Relaxed structures from a DFT study of Cu on Zn's site at the S core of the 30° Shockley partial in ZnS (F-43m)

They can include metastable forms and reference structures, such as a clean host or a free molecule. Learned potentials proposed many of the starting structures, and made any amorphous part.

The defect in the dipole's cell (CuS288Zn287, charge -1), relaxed in r2SCAN:
576
Lattice="20.4859 -18.6917 0.9476 19.2474 18.6917 -1.1336 0 0 15.2456" pbc="T T T"
Zn 12.664 9.664 -0.466
Zn 25.904 9.769 -0.527
S 12.691 12.035 -0.46
S 25.899 12.074 -0.488
S 21.556 5.834 -0.362
Zn 17.091 6.571 -0.365
Zn 23.731 6.64 -0.423
S 17.102 8.92 -0.398
S 23.716 8.958 -0.442
Zn 19.298 9.706 -0.394
S 19.317 12.043 -0.376
Zn 14.909 12.79 -0.39
Zn 21.521 12.845 -0.404
Zn 21.607 3.508 -0.276
S 21.555 15.174 -0.339
Zn 17.182 15.932 -0.302
S 24.024 -0.403 -0.073
Zn 19.597 0.39 -0.088
Zn 26.15 0.44 -0.103
Zn 12.986 0.386 -0.025
S 22.006 -3.501 0.093
Zn 17.552 -2.718 0.093
Zn 24.196 -2.742 0.116
S 15.388 -3.515 0.168
S 28.749 -3.446 0.221
Zn 28.738 -5.84 0.309
S 13.266 -6.654 0.358
Zn 11.04 -2.723 0.398
Zn 30.99 -2.785 0.54
Zn 8.859 -5.832 0.554
S 8.842 -3.542 0.64
S 35.442 -3.549 0.626
Zn 4.523 -2.703 0.741
S 4.583 -0.374 0.848
S 31.177 -0.403 0.808
S 37.77 -0.416 0.758
Zn 35.606 0.378 0.802
Zn 9.141 0.322 0.948
Zn 2.427 0.411 0.914
S 35.745 2.708 0.983
Zn 4.843 3.513 1.088
Zn 31.47 3.602 1.113
S 9.328 2.679 1.214
S 31.448 5.894 1.183
Zn 7.134 6.58 1.244
Zn 29.253 0.626 1.317
S 29.255 2.87 1.349
Zn 11.597 3.355 1.425
S 11.559 5.758 1.412
Zn 27.021 6.692 1.356
S 27.014 8.991 1.368
Zn 24.816 12.875 1.428
S 18.243 5.823 1.549
S 24.855 5.858 1.48
Zn 13.758 6.528 1.483
Zn 20.426 6.607 1.541
S 13.775 8.901 1.452
S 20.415 8.939 1.511
Zn 15.978 9.672 1.502
Zn 22.607 9.74 1.47
S 16.009 12.025 1.517
S 22.614 12.063 1.495
Zn 18.218 12.811 1.533
S 16.125 2.708 1.613
S 22.738 2.719 1.639
Zn 18.296 3.485 1.637
Zn 24.884 3.545 1.558
S 18.263 15.152 1.597
Zn 20.48 15.96 1.576
S 20.732 -0.398 1.832
S 27.324 -0.386 1.831
Zn 16.304 0.379 1.822
Zn 22.89 0.396 1.816
S 14.166 -0.412 1.887
S 23.081 -15.944 2.026
S 18.686 -3.505 2.006
S 25.357 -3.49 2.041
Zn 20.864 -2.728 1.987
Zn 18.71 -15.175 2.058
S 18.764 -12.844 2.128
S 25.375 -12.828 2.118
Zn 20.976 -12.054 2.1
S 20.987 -9.717 2.121
Zn 23.196 -8.947 2.126
S 16.556 -6.617 2.148
S 23.185 -6.601 2.092
Zn 18.742 -5.83 2.09
Zn 25.391 -5.849 2.13
Zn 27.564 -2.758 2.089
Zn 14.259 -2.718 2.071
Zn 14.413 -12.04 2.212
S 14.393 -9.734 2.25
S 27.621 -9.738 2.195
Zn 16.586 -8.934 2.166
S 29.847 -6.611 2.234
Zn 29.84 -8.993 2.281
Zn 12.161 -5.865 2.272
S 12.128 -3.585 2.266
Zn 9.972 -8.929 2.393
S 9.956 -6.633 2.443
Zn 32.074 -5.895 2.387
S 32.111 -3.525 2.449
Zn 34.353 -2.78 2.534
S 5.583 -3.504 2.635
Zn 7.803 -2.685 2.563
S 7.84 -0.384 2.743
S 34.481 -0.428 2.697
Zn 32.353 0.423 2.736
Zn 38.881 0.391 2.672
S 1.316 -0.393 2.811
Zn 5.713 0.409 2.757
Zn 34.698 3.521 2.898
S 5.931 2.748 2.999
S 32.482 2.732 3.002
Zn 8.214 3.431 3.1
Zn 30.351 6.681 3.104
S 8.22 5.808 3.167
Zn 28.118 3.641 3.267
S 28.144 5.925 3.25
Zn 10.453 6.531 3.296
S 10.453 8.916 3.256
Zn 12.666 9.664 3.348
Zn 25.904 9.77 3.284
S 25.899 12.075 3.323
S 12.766 2.669 3.418
S 14.908 5.802 3.411
S 21.556 5.835 3.449
Zn 17.101 6.573 3.447
Zn 23.732 6.64 3.389
S 17.1 8.92 3.413
S 23.716 8.958 3.37
Zn 19.298 9.706 3.417
S 12.69 12.032 3.351
S 19.316 12.043 3.436
Zn 14.909 12.789 3.422
Zn 21.521 12.845 3.408
S 26.009 2.746 3.469
Zn 14.949 3.447 3.492
Zn 21.611 3.508 3.536
S 21.554 15.174 3.473
Zn 17.181 15.931 3.509
S 19.445 2.716 3.557
S 10.938 -0.54 3.709
S 17.447 -0.4 3.744
S 24.024 -0.402 3.739
Zn 19.604 0.389 3.725
Zn 26.15 0.441 3.708
Zn 12.997 0.337 3.787
Zn 22.001 -15.169 3.935
S 22.006 -3.501 3.905
Zn 17.556 -2.722 3.905
Zn 24.196 -2.742 3.928
S 19.778 -15.965 3.958
S 22.062 -12.829 4.003
Zn 17.685 -12.052 4.04
Zn 24.286 -12.06 4.021
S 24.302 -9.709 4.037
Zn 19.883 -8.941 4.027
S 19.862 -6.609 3.999
S 26.523 -6.595 4.048
Zn 22.057 -5.839 3.991
S 15.391 -3.516 3.982
S 28.748 -3.446 4.033
S 15.48 -12.852 4.107
S 17.683 -9.727 4.067
Zn 26.522 -8.962 4.091
Zn 15.44 -5.827 4.058
Zn 28.736 -5.838 4.122
Zn 13.29 -8.952 4.165
S 13.267 -6.654 4.17
Zn 11.039 -2.727 4.207
S 11.082 -9.713 4.284
Zn 8.859 -5.831 4.365
S 35.441 -3.55 4.438
Zn 30.989 -2.785 4.351
S 8.841 -3.54 4.451
Zn 4.522 -2.703 4.553
S 31.177 -0.403 4.619
S 37.77 -0.417 4.568
Zn 35.605 0.378 4.614
S 4.584 -0.373 4.659
Zn 2.427 0.41 4.725
Zn 9.14 0.315 4.773
S 35.745 2.708 4.794
Zn 4.842 3.514 4.904
Zn 31.47 3.602 4.925
S 9.325 2.679 5.031
S 31.448 5.894 4.994
Zn 29.253 0.626 5.128
Zn 7.129 6.584 5.066
S 29.255 2.871 5.16
S 11.559 5.761 5.228
Zn 27.022 6.693 5.167
S 27.015 8.992 5.179
Zn 24.815 12.874 5.241
Zn 11.58 3.366 5.282
S 24.856 5.859 5.292
Zn 13.763 6.533 5.307
S 13.775 8.901 5.265
S 20.414 8.939 5.322
Zn 15.98 9.673 5.316
Zn 22.606 9.74 5.281
S 16.008 12.025 5.329
S 22.613 12.063 5.306
Zn 18.218 12.811 5.345
S 16.122 2.708 5.424
Zn 18.297 3.485 5.449
Zn 24.885 3.546 5.37
S 18.242 5.822 5.362
Zn 20.427 6.607 5.353
S 18.262 15.152 5.408
Zn 20.479 15.96 5.388
S 22.74 2.719 5.451
S 20.734 -0.399 5.645
S 27.324 -0.385 5.643
Zn 16.309 0.377 5.634
Zn 22.892 0.395 5.628
S 14.168 -0.41 5.703
S 23.083 -15.944 5.836
S 18.688 -3.505 5.819
Zn 20.866 -2.729 5.799
Zn 18.709 -15.175 5.87
S 18.763 -12.844 5.939
S 25.375 -12.828 5.929
Zn 20.975 -12.053 5.912
S 20.986 -9.716 5.932
Zn 23.195 -8.946 5.939
S 23.184 -6.6 5.904
Zn 18.742 -5.83 5.903
Zn 25.39 -5.848 5.942
S 25.356 -3.489 5.853
Zn 27.563 -2.756 5.901
Zn 14.26 -2.721 5.885
Zn 14.413 -12.04 6.023
S 27.621 -9.738 6.006
Zn 16.587 -8.934 5.978
S 16.557 -6.618 5.961
S 29.848 -6.613 6.044
S 14.394 -9.735 6.061
Zn 29.84 -8.995 6.096
Zn 12.161 -5.863 6.083
S 12.127 -3.582 6.077
Zn 9.972 -8.928 6.204
Zn 32.074 -5.895 6.2
S 9.956 -6.631 6.254
S 32.111 -3.525 6.26
Zn 34.353 -2.78 6.346
S 5.582 -3.505 6.446
Zn 7.801 -2.685 6.378
S 34.481 -0.429 6.508
Zn 32.353 0.423 6.548
Zn 38.88 0.391 6.482
S 1.315 -0.393 6.622
S 7.839 -0.385 6.56
Zn 5.712 0.409 6.572
Zn 34.698 3.522 6.71
S 5.932 2.748 6.811
S 32.482 2.733 6.814
Zn 8.215 3.431 6.934
Zn 30.351 6.681 6.915
S 8.221 5.808 6.98
Zn 28.118 3.641 7.079
S 28.144 5.925 7.061
Zn 10.454 6.53 7.129
S 10.453 8.915 7.067
Zn 25.904 9.77 7.096
S 25.899 12.075 7.135
S 12.762 2.671 7.229
S 14.908 5.802 7.226
Zn 23.732 6.64 7.2
S 17.1 8.92 7.225
S 23.716 8.958 7.181
Zn 12.666 9.665 7.166
Zn 19.298 9.705 7.23
S 12.69 12.033 7.163
S 19.316 12.043 7.247
Zn 14.909 12.789 7.235
Zn 21.52 12.845 7.219
S 26.009 2.746 7.281
Zn 14.946 3.446 7.311
Zn 21.611 3.508 7.347
S 21.557 5.835 7.261
Zn 17.101 6.573 7.263
S 21.553 15.174 7.284
Zn 17.181 15.931 7.321
S 19.446 2.716 7.367
S 10.933 -0.538 7.515
Zn 19.603 0.389 7.537
Zn 26.15 0.441 7.52
S 17.446 -0.399 7.556
S 24.025 -0.402 7.551
Zn 12.993 0.338 7.612
Zn 22 -15.168 7.745
S 22.006 -3.501 7.717
Zn 17.555 -2.721 7.718
Zn 24.196 -2.742 7.74
S 19.778 -15.965 7.768
S 22.062 -12.828 7.814
Zn 24.286 -12.06 7.834
S 24.302 -9.709 7.848
Zn 19.883 -8.94 7.839
S 19.862 -6.609 7.811
Zn 22.057 -5.839 7.803
S 15.391 -3.516 7.795
S 28.749 -3.446 7.844
S 15.48 -12.852 7.918
Zn 17.685 -12.052 7.852
S 17.683 -9.727 7.879
Zn 26.522 -8.962 7.904
S 26.523 -6.595 7.859
Zn 15.44 -5.827 7.87
Zn 28.737 -5.838 7.932
Zn 13.29 -8.951 7.977
S 13.267 -6.653 7.981
Zn 11.038 -2.723 8.023
S 11.082 -9.712 8.095
Zn 8.859 -5.831 8.178
S 35.441 -3.55 8.249
Zn 30.989 -2.785 8.163
S 8.841 -3.54 8.263
Zn 4.522 -2.703 8.366
S 31.178 -0.403 8.431
S 37.77 -0.417 8.38
Zn 35.606 0.378 8.425
S 4.581 -0.374 8.47
Zn 2.425 0.411 8.536
Zn 9.149 0.323 8.602
S 35.745 2.708 8.605
Zn 4.84 3.514 8.718
Zn 31.47 3.602 8.736
S 9.332 2.681 8.849
S 31.448 5.894 8.805
Zn 29.253 0.626 8.94
Zn 7.135 6.581 8.887
S 29.255 2.871 8.972
S 11.559 5.757 9.044
Zn 27.021 6.692 8.979
S 27.015 8.991 8.991
Zn 11.602 3.349 9.142
S 24.855 5.858 9.103
Zn 13.757 6.53 9.129
S 13.775 8.902 9.077
S 20.415 8.939 9.134
Zn 15.979 9.673 9.13
Zn 22.607 9.74 9.093
S 16.009 12.026 9.14
S 22.613 12.063 9.117
Zn 24.815 12.874 9.052
S 16.125 2.71 9.233
Zn 24.884 3.545 9.181
S 18.243 5.824 9.174
Zn 20.427 6.607 9.165
Zn 18.218 12.812 9.157
S 18.263 15.153 9.22
Zn 20.48 15.96 9.2
S 22.738 2.719 9.263
Zn 18.295 3.486 9.259
Zn 16.299 0.381 9.445
Zn 22.891 0.396 9.44
S 14.162 -0.408 9.519
S 20.733 -0.398 9.457
S 27.324 -0.386 9.454
S 23.08 -15.944 9.646
S 18.687 -3.504 9.631
Zn 20.865 -2.728 9.611
Zn 18.71 -15.175 9.681
S 25.376 -12.827 9.739
Zn 20.976 -12.054 9.724
S 20.987 -9.717 9.744
S 23.185 -6.601 9.716
Zn 18.742 -5.829 9.715
S 25.357 -3.49 9.664
Zn 27.564 -2.757 9.713
Zn 14.257 -2.714 9.697
S 18.764 -12.844 9.751
Zn 14.413 -12.04 9.835
S 27.622 -9.737 9.816
Zn 16.586 -8.934 9.79
Zn 23.196 -8.947 9.751
S 16.556 -6.617 9.773
Zn 25.391 -5.848 9.754
S 14.393 -9.734 9.873
Zn 29.841 -8.993 9.911
S 29.848 -6.611 9.854
Zn 12.16 -5.861 9.894
S 12.126 -3.582 9.889
Zn 9.972 -8.928 10.015
Zn 32.074 -5.895 10.012
S 9.956 -6.633 10.066
S 32.111 -3.524 10.071
Zn 34.353 -2.78 10.158
Zn 7.8 -2.683 10.189
S 5.581 -3.506 10.258
S 34.482 -0.428 10.32
Zn 38.881 0.391 10.294
S 1.316 -0.393 10.434
S 7.833 -0.388 10.37
Zn 5.711 0.414 10.381
Zn 32.353 0.423 10.359
Zn 34.699 3.521 10.521
S 5.926 2.748 10.617
S 32.482 2.733 10.625
Zn 30.351 6.681 10.726
Zn 8.225 3.415 10.773
S 8.227 5.805 10.79
Zn 28.117 3.641 10.89
S 28.144 5.925 10.873
S 10.453 8.92 10.875
Zn 25.904 9.769 10.907
S 25.898 12.073 10.946
S 14.909 5.802 11.038
Zn 10.471 6.521 10.965
Zn 23.731 6.64 11.012
S 17.103 8.921 11.037
S 23.716 8.957 10.993
Zn 12.664 9.665 10.979
Zn 19.298 9.706 11.041
S 12.691 12.035 10.973
Zn 14.909 12.79 11.046
Zn 21.521 12.846 11.031
S 12.748 2.688 11.068
S 26.009 2.745 11.092
Zn 14.905 3.438 11.112
S 21.556 5.835 11.072
Zn 17.093 6.572 11.074
S 19.318 12.044 11.059
S 21.554 15.175 11.095
Zn 17.182 15.932 11.132
S 19.443 2.717 11.18
Zn 21.608 3.508 11.159
S 10.925 -0.54 11.326
Zn 19.598 0.39 11.348
Zn 26.15 0.44 11.331
S 17.442 -0.396 11.366
S 24.024 -0.402 11.362
Zn 12.962 0.394 11.418
S 22.006 -3.501 11.528
Zn 17.552 -2.717 11.529
S 19.778 -15.965 11.58
Zn 22.002 -15.169 11.557
S 22.063 -12.829 11.626
Zn 24.289 -12.062 11.647
S 19.862 -6.609 11.622
Zn 22.057 -5.839 11.615
S 15.389 -3.515 11.605
Zn 24.196 -2.742 11.551
S 15.48 -12.852 11.73
Zn 17.685 -12.052 11.664
S 17.684 -9.727 11.69
S 24.304 -9.71 11.659
Zn 26.526 -8.964 11.716
Zn 19.884 -8.941 11.651
S 26.525 -6.595 11.67
Zn 15.439 -5.825 11.681
Zn 28.738 -5.839 11.744
S 28.749 -3.446 11.655
Zn 13.29 -8.951 11.788
S 13.267 -6.654 11.792
Zn 11.035 -2.717 11.834
S 11.082 -9.713 11.907
Zn 8.858 -5.831 11.989
Zn 30.99 -2.785 11.974
S 8.84 -3.543 12.073
S 35.442 -3.549 12.06
Zn 4.523 -2.702 12.177
S 31.178 -0.403 12.242
S 37.77 -0.416 12.192
Zn 35.606 0.378 12.237
S 4.583 -0.374 12.283
Zn 2.428 0.411 12.348
Zn 9.153 0.367 12.406
S 35.745 2.708 12.417
Zn 4.844 3.509 12.527
Zn 31.47 3.602 12.548
S 9.356 2.685 12.646
S 31.448 5.894 12.617
Zn 7.139 6.578 12.687
Zn 29.253 0.626 12.751
S 29.255 2.87 12.783
S 11.56 5.737 12.849
Zn 27.022 6.692 12.79
S 27.014 8.991 12.802
Cu 11.575 3.391 12.916
S 24.856 5.858 12.915
Zn 13.722 6.522 12.926
S 13.78 8.906 12.887
S 20.415 8.939 12.945
Zn 15.978 9.674 12.939
Zn 22.606 9.739 12.904
S 22.613 12.063 12.929
Zn 24.815 12.875 12.863
S 16.114 2.713 13.044
Zn 24.884 3.545 12.992
S 18.243 5.823 12.985
Zn 20.425 6.607 12.976
S 16.011 12.028 12.952
Zn 18.219 12.813 12.968
S 18.264 15.154 13.031
Zn 20.481 15.961 13.011
S 22.738 2.719 13.073
Zn 18.283 3.484 13.07
S 14.155 -0.405 13.318
S 20.732 -0.398 13.267
S 27.324 -0.386 13.266
Zn 16.291 0.387 13.253
Zn 22.889 0.395 13.251
S 18.686 -3.504 13.441
Zn 20.864 -2.728 13.421
S 23.081 -15.944 13.459
Zn 18.71 -15.175 13.493
Zn 20.976 -12.055 13.535
S 23.186 -6.601 13.527
Zn 18.742 -5.829 13.525
S 25.357 -3.49 13.476
Zn 27.564 -2.758 13.524
Zn 14.253 -2.708 13.505
S 18.764 -12.844 13.562
S 25.378 -12.83 13.551
Zn 14.413 -12.04 13.646
S 20.988 -9.717 13.555
S 27.624 -9.739 13.628
Zn 16.586 -8.934 13.601
Zn 23.197 -8.947 13.562
S 16.556 -6.618 13.583
Zn 25.392 -5.849 13.565
S 14.393 -9.735 13.684
Zn 29.845 -8.996 13.718
S 29.848 -6.611 13.666
Zn 12.16 -5.862 13.705
S 12.125 -3.583 13.698
Zn 9.972 -8.929 13.827
Zn 32.075 -5.895 13.822
S 9.956 -6.633 13.877
S 32.111 -3.524 13.883
Zn 34.354 -2.78 13.969
Zn 7.803 -2.683 13.999
S 5.583 -3.506 14.069
S 34.482 -0.428 14.131
Zn 38.882 0.391 14.106
S 1.316 -0.392 14.246
S 7.837 -0.388 14.177
Zn 5.715 0.414 14.193
Zn 32.353 0.423 14.17
Zn 34.699 3.521 14.332
S 5.929 2.748 14.434
S 32.482 2.733 14.437
Zn 8.237 3.421 14.503
Zn 30.351 6.681 14.538
S 8.224 5.805 14.6
Zn 28.117 3.64 14.701
S 28.144 5.925 14.684
Zn 10.468 6.521 14.703
S 10.452 8.921 14.692
S 12.756 2.672 14.823
S 14.907 5.799 14.841
S 26.009 2.745 14.903
Zn 14.909 3.435 14.931
S 19.442 2.717 14.989
S 10.942 -0.542 15.147
S 17.441 -0.397 15.174
S 19.779 -15.965 15.392
Zn 22.002 -15.169 15.368
S 22.063 -12.829 15.437
S 19.862 -6.61 15.433
Zn 22.057 -5.839 15.425
S 15.48 -12.852 15.541
Zn 17.685 -12.052 15.475
Zn 24.289 -12.063 15.454
S 17.684 -9.727 15.501
S 24.304 -9.711 15.471
Zn 26.525 -8.964 15.524
Zn 19.884 -8.941 15.461
S 26.525 -6.596 15.482
Zn 15.439 -5.825 15.491
Zn 13.29 -8.951 15.599
S 11.082 -9.713 15.718
